First-principles data

formula, symmetry, method, remark, result
Al₃Sc₁₂Zr, P4/mmm, DFT-r2SCAN, -, scandium 3d density of states at the Fermi energy per eV per scandium atom 0.81; zirconium 4d density of states at the Fermi energy per eV per zirconium atom 1.64; aluminum 3p density of states at the Fermi energy per eV per aluminum atom 0.19
As₃S₄Y₈, C2/m, DFT-r2SCAN, "metallic, and in good metals electrons carry most of the heat", electron thermal conductivity ke at 300 K (WF law) 16 W/(m K); Pugh ratio (K/G) 1.57; longitudinal speed of sound 5.60 km s⁻¹; shear sound velocity 3.29 km s⁻¹; vm 3.65 km s⁻¹; Debye temperature TD 378 K; minimum lattice contribution to the thermal conductivity 0.82 W/(m K)
BaBi₂S₆U, R3̄, r2SCAN+rVV10, -, CBM effective mass 14.00 m₀
BKO₁₄S₄, Cc, DFT-r2SCAN, -, oxygen 2p occupation number per atom 4.8; centroid of the occupied O 2p PDOS (E_VBM = 0) -2.83 eV